First-principles data

r²SCAN+U+rVV10 gives monoclinic CrMn$_{2}$I$_{6}$ (P2$_{1}$/c, no. 14) (remark: the magnetic order is undecided) a net magnetization of 0.00 μB/atom.
DFT-r2SCAN gives tetragonal AlPt$_{5}$Sb (P4/mmm, no. 123) a net magnetization of 0.00 μB/atom.
r²SCAN+rVV10 gives cubic CsGeBr3 (Pm-3m) a net magnetization of 0.00 μB/atom.
DFT-r2SCAN predicts that monoclinic Be$_{2}$LiKF$_{6}$ (C2/c, no. 15) has a net magnetization of 0.00 μB/atom.
DFT-r2SCAN predicts that cubic Cu$_{3}$OsHo$_{4}$ (Im$\bar{3}$m, no. 229) (remark: 4f moments left out) has a net magnetization of 0.00 μB/atom.
DFT-r2SCAN predicts that cubic SnTlSrNa (F$\bar{4}$3m, no. 216) has a net magnetization of 0.00 μB/atom.
DFT-r2SCAN gives hexagonal AgCsTe (P6$_{3}$/mmc, no. 194) a net magnetization of 0.00 μB/atom.
r²SCAN+D3 gives monoclinic SbO$_{2}$ (P2/c, no. 13) a net magnetization of 0.00 μB/atom.
r²SCANh predicts that monoclinic Cu$_{3}$Li$_{5}$S$_{4}$ (Pm, no. 6) has a net magnetization of 0.00 μB/atom.
DFT-PBE gives hexagonal Li$_{12}$Si$_{2}$B$_{3}$ (P6/mmm, no. 191) a net magnetization of 0.00 μB/atom.
DFT-r2SCAN gives hexagonal BiAu$_{2}$K (P6$_{3}$/mmc, no. 194) a net magnetization of 0.00 μB/atom.
r²SCAN+rVV10 gives monoclinic NaOH·3H$_{2}$O (Cm, no. 8) a net magnetization of 0.00 μB/atom.
DFT-r2SCAN gives orthorhombic NbScO$_{4}$ (Pnc2, no. 30) a net magnetization of 0.00 μB/atom.
DFT-PBE gives monoclinic Ir$_{7}$Ta$_{2}$B (Cm, no. 8) a net magnetization of 0.00 μB/atom.
r²SCAN+rVV10 predicts that trigonal Gd$_{2}$NCl$_{2}$ (P$\bar{3}$m1, no. 164) (remark: the magnetic order is undecided) has a net magnetization of 2.91 μB/atom.
r²SCAN+rVV10 gives orthorhombic Ag$_{2}$Tl$_{2}$TeS (Pmc2$_{1}$, no. 26) a net magnetization of 0.00 μB/atom.
DFT-PBE gives tetragonal SnCr$_{2}$O$_{6}$ (P4$_{2}$/mnm, no. 136) a net magnetization of 0.44 μB/atom.
DFT-r2SCAN predicts that tetragonal IrLi$_{4}$O$_{5}$ (I4/m, no. 87) has a net magnetization of 0.00 μB/atom.
PBE0 gives cubic HfMgF$_{6}$ (Fm$\bar{3}$m, no. 225) a net magnetization of 0.00 μB/atom.
DFT-r2SCAN predicts that tetragonal KLaC$_{2}$O$_{6}$ (P$\bar{4}$2$_{1}$m, no. 113) has a net magnetization of 0.00 μB/atom.
r²SCAN+rVV10 predicts that orthorhombic VFeO$_{3}$ (Pnma, no. 62) has a net magnetization of 0.60 μB/atom. As measured, VFeO3 (phase not stated) has a saturation moment per atom of 0.03 μB (4.2 K, at 11 kG, weak net moment, vibrating coil magnetometer).
DFT-r2SCAN predicts that AcPtH5 (P21) has a net magnetization of 0.00 μB/atom.
DFT-r2SCAN gives cubic InLiS$_{2}$ (Fd$\bar{3}$m, no. 227) a net magnetization of 0.00 μB/atom.
DFT-r2SCAN gives KMn2N2 (I4/mmm) a net magnetization of 0.00 μB/atom.
DFT-r2SCAN gives orthorhombic CoLi$_{2}$S$_{2}$ (I2$_{1}$2$_{1}$2$_{1}$, no. 24) a net magnetization of 0.00 μB/atom.
r²SCAN+U gives monoclinic Fe$_{7}$Ca$_{2}$O$_{12}$ (C2/m, no. 12) (remark: the magnetic order is undecided) a net magnetization of 0.00 μB/atom.
DFT-r2SCAN gives cubic Ir$_{2}$Pa (Fd$\bar{3}$m, no. 227) a net magnetization of 0.00 μB/atom.
DFT-r2SCAN predicts that cubic MgS (Pm$\bar{3}$n, no. 223) has a net magnetization of 0.00 μB/atom.
DFT-r2SCAN gives cubic PaCu$_{3}$S$_{4}$ (P$\bar{4}$3m, no. 215) a net magnetization of 0.00 μB/atom.
DFT-PBE predicts that tetragonal Mo$_{9}$P (I4/mmm, no. 139) has a net magnetization of 0.00 μB/atom.
r²SCAN+U gives tetragonal MnCs$_{2}$F$_{4}$ (I4/mmm, no. 139) a net magnetization of 0.00 μB/atom.
DFT-PBEsol gives Li2Zn3O4 (P-4m2) a net magnetization of 0.00 μB/atom.